Task: estimate the r2SCAN meta-GGA result for an O atom (bonded to 2 In and 1 Ga; to 3 In and 1 Ga without the defect; 1.79 Å from the defect) at an O vacancy (charge +2; the missing O was bonded to 3 In; nearest metals In at 2.3 Å, In at 2.5 Å, In at 2.6 Å, In at 2.6 Å and Ga at 3.5 Å) in amorphous In-Ga oxide (In:Ga = 3:1) (remark: such values missed their lab check; a learned potential made the glass).
Answer: ¹⁷O QCC (C_Q) 6.14 MHz and EFG asymmetry parameter η 0.63

Q: What does r2SCAN meta-GGA give for an O atom (bonded to 3 In; 3.18 Å from the defect) at interstitial H (charge -1; as a hydroxyl; nearest metals Zn at 2.5 Å, In at 2.6 Å, In at 2.6 Å, In at 3.0 Å and In at 3.3 Å) in amorphous In-Ga-Zn oxide (In:Ga:Zn = 10:1:1) (remark: such values missed their lab check; a learned potential made the glass; it may ionize in a larger cell; metals trap two of the electrons, and in HSE06 such forms are almost never as stable as charge +1)?
A: The ¹⁷O QCC (C_Q) is 5.28 MHz and the EFG asymmetry parameter η is 0.14.

Task: estimate the LAK on r2SCAN geometries result for an O atom (bonded to 2 In, 1 Ga and 1 Zn; 2.66 Å from the defect) at an O vacancy (charge 0; the missing O was bonded to 1 In, 1 Ga and 2 Zn; nearest metals In at 1.9 Å, Zn at 2.0 Å, Zn at 2.2 Å, Ga at 2.3 Å and Zn at 3.6 Å) in InGaZnO₄ (amorphous, low density, 5.53 g/cm³) (remark: such values missed their lab check; a learned potential made the glass).
Answer: ¹⁷O QCC (C_Q) 3.57 MHz

Task: estimate the LAK on r2SCAN geometries result for an O atom (bonded to 2 In and 2 Zn at 1.96 to 2.27 Å) in amorphous In-Ga-Zn oxide (In:Ga:Zn = 1:3:6) (defect-free, quenched sample 3) (remark: such values missed their lab check; a learned potential made the glass; the sign means little, as η is near 1).
Answer: ¹⁷O QCC (C_Q) 2.06 MHz

Task: estimate the r2SCAN meta-GGA result for an O atom (bonded to 2 In and 2 Zn; 3.64 Å from the defect) at an O vacancy (charge 0; the missing O was bonded to 4 In; nearest metals In at 1.7 Å, In at 2.1 Å, In at 2.2 Å, In at 2.4 Å and Ga at 3.4 Å) in In-Ga-Zn oxide (amorphous, 3:1:2 metal atomic ratio) (remark: such values missed their lab check; a learned potential made the glass; includes a lasting rearrangement of the glass).
Answer: ¹⁷O QCC (C_Q) 2.23 MHz and EFG asymmetry parameter η 0.36

Q: What does LAK on r2SCAN geometries give for an O atom (bonded to 1 Ga and 3 Zn; 3.64 Å from the defect) at interstitial H (charge +1; as a hydroxyl; nearest metals Zn at 2.5 Å, Zn at 2.5 Å, Zn at 2.5 Å, Zn at 2.9 Å and Ga at 2.9 Å) in amorphous Ga-Zn oxide (Ga:Zn = 1:2) (remark: such values missed their lab check; a learned potential made the glass)?
A: The ¹⁷O QCC (C_Q) is 1.62 MHz.

Task: estimate the r2SCAN meta-GGA result for an O atom (bonded to 1 In and 3 Zn; 3.83 Å from the defect) at interstitial H (charge -1; as a hydroxyl; nearest metals Zn at 2.4 Å, Zn at 2.4 Å, Zn at 2.5 Å, In at 2.7 Å and In at 3.0 Å) in amorphous In-Zn mixed oxide with a molar In-to-Zn ratio of 1:1 (remark: such values missed their lab check; a learned potential made the glass; it may ionize in a larger cell; metals trap two of the electrons, and in HSE06 such forms are almost never as stable as charge +1).
Answer: ¹⁷O QCC (C_Q) -2.19 MHz and EFG asymmetry parameter η 0.88

Q: What does LAK on r2SCAN geometries give for an O atom (bonded to 2 In and 1 Ga; to 2 In and 2 Ga without the defect; 3.64 Å from the defect) at an O vacancy (charge 0; the missing O was bonded to 2 In and 1 Ga; nearest metals Ga at 1.6 Å, In at 1.9 Å, In at 2.4 Å, Ga at 3.0 Å and Ga at 3.4 Å) in amorphous In-Ga mixed oxide with a molar In-to-Ga ratio of 1:2 (remark: such values missed their lab check; a learned potential made the glass)?
A: The ¹⁷O QCC (C_Q) is 4.91 MHz.